Calculated properties

crystal & space group & theory & remark & result \\
\hline
tetragonal MoPt₁₄Cu & P4/mmm & r2SCAN & - & free-carrier plasma energy without interband screening 4.54 eV; unscreened plasma energy (minimum over polarisation directions) 3.57 eV; Q_LSP (−ε′/ε″) at 633 nm 0.94; solar absorptance of an opaque sample 22 %; luminous transmittance T_lum for a 10 nm thin film 15 %; width of the energy range where the principal components of Re ε differ in sign 0.00 eV \\
rhombohedral PbUSn₂S₆ & R3 & r²SCAN+rVV10 & - & formation energy from the elements -0.79 eV/atom \\
rhombohedral PbAl₂Sb₂O₇ & R32 & r2SCAN & - & CBM effective mass 0.90 m_e \\
rhombohedral Y₂BiAs & R-3m & r²SCAN+rVV10 & metallic, and in good metals electrons carry most of the heat & B/G 1.58; longitudinal speed of sound 4.34 km s⁻¹; S-wave velocity VS 2.54 km s⁻¹; mean sound speed 2.82 km s⁻¹; characteristic Debye temperature Θ 278 K; glass limit of κ_lat 0.57 W/(m K) \\